Computed values

In2Al4NP5 (Cm), +1.5% uniaxial strain parallel to [100]; PBEsol; energy difference ΔE with respect to the unstrained lattice: 1.665 meV per atom; applied uniaxial stress (σ > 0 for tension): 1.778 GPa
Mg2AgCd (Fm-3m), +2% uniaxial strain along [111], other dimensions held; PET-MAD-S 1.6 (machine-learned potential); energy difference ΔE with respect to the unstrained lattice: 2.764 meV per atom; applied uniaxial stress (σ > 0 for tension): 2.239 GPa
Au9InSn2 (P2), (001) biaxial strain, ε = +1.2%; PBEsol (remark: doubtful); energy difference ΔE with respect to the unstrained lattice: 1.890 meV per atom
In5AlPSb5 (Cm), +2% uniaxial strain parallel to [100]; MACE-MPA-0 (machine-learned potential); energy difference ΔE with respect to the unstrained lattice: 1.398 meV per atom; applied uniaxial stress (σ > 0 for tension): 0.693 GPa
ordered Sn0.5Ge0.5Te (R-3m), applied [1-100]–[0001] shear of +6.75%; revPBE; energy difference ΔE with respect to the unstrained lattice: 21.43 meV per atom; stress in shear: 3.389 GPa
Cu2SnS3 (Cc), -2.4% biaxial strain in the (001) plane; WC; energy difference ΔE with respect to the unstrained lattice: 9.619 meV per atom; average in-plane stress (σ_xx + σ_yy)/2 (tensile > 0): -3.229 GPa
NaLiNb2O6 (R3), +0.8% biaxial strain in the (0001) plane; PET-OMAD-S+D3(BJ) (machine-learned potential); energy difference ΔE with respect to the unstrained lattice: 1.363 meV per atom; average in-plane stress (σ_xx + σ_yy)/2 (tensile > 0): 2.367 GPa
CuGaS2 (R-3m), -3% biaxial strain in the (0001) plane; SevenNet-l3i5 (machine-learned potential); energy difference ΔE with respect to the unstrained lattice: 14.26 meV per atom; average in-plane stress (σ_xx + σ_yy)/2 (tensile > 0): -4.940 GPa
NaMg14Nb (P-6m2), (11-20) biaxial strain, ε = +1.5%; PET-OMAD-S (machine-learned potential); energy difference ΔE with respect to the unstrained lattice: 2.285 meV per atom; average in-plane stress (σ_xx + σ_yy)/2 (tensile > 0): 1.097 GPa
wurtzite zinc selenide (P63mc), under biaxial strain of +1.5% in the (0001) plane, other dimensions fixed; PBEsol; energy difference ΔE with respect to the unstrained lattice: 4.276 meV per atom; average in-plane stress (σ_xx + σ_yy)/2 (tensile > 0): 2.166 GPa
AuSn2 (I4/mmm), -1.2% biaxial strain in the (001) plane; PBEsol; energy difference ΔE with respect to the unstrained lattice: 2.349 meV per atom; average in-plane stress (σ_xx + σ_yy)/2 (tensile > 0): -1.324 GPa
Y3TlZnP4 (P-43m), (001) biaxial strain, ε = -1.6%; PBE; energy difference ΔE with respect to the unstrained lattice: 2.940 meV per atom; average in-plane stress (σ_xx + σ_yy)/2 (tensile > 0): -0.979 GPa